Simulation summary

HSE gives hexagonal YGaO₃ (P6₃cm) an electronic dielectric constant of 3.70, a refractive index (RI) of 1.92, an optical birefringence of 0.006, a normal-incidence reflectivity from ε∞ of 0.100 and an αe of 6.94 Å³ per formula unit.

r2SCAN+rVV10 gives Ba₂HoInSe₅ (Cmc2₁) (remark: 4f levels left out) a spontaneous electric polarisation (Ps) of 27.8 μC/cm2, a ferroelectric switching barrier (upper bound) of 153 meV/atom, an upper bound to the double-well depth of the polar distortion of 153 meV/atom, an upper bound on the ideal switching field of 71.4 MV/cm and an excess energy of the non-polar reference phase over the polar crystal of 153 meV/atom.